Calculated properties

ordered Mg$_{0.5}$Zn$_{0.5}$Se in P$\bar{4}$m2, As$_\text{Zn}$ defect, alloy with ordered site occupancies | hybrid DFT (HSE06) | nearest-neighbour As–Se distance, charge state +2: 2.46 Å | off-center distance of the As dopant, charge state +2: 0.00 Å | nearest-neighbour As–Se distance, charge state +1: 2.55 Å | off-center distance of the As dopant, charge state +1: 0.02 Å | nearest-neighbour As–Se distance, charge state 0: 2.53 Å | off-center distance of the As dopant, charge state 0: 0.68 Å